Computed values

AlGa₃P₂Br₂, nanosheet by PBEsol+SOC -> E_vac − E_F 5.30 eV
Pb₃S₂Se [P-3m1], chlorine-for-sulfur substitution (ClS), substitution level 1/8 by optB86b-vdW (remark: doubtful: it includes the strain energy of another functional's geometry) -> substitutional energy -0.14 eV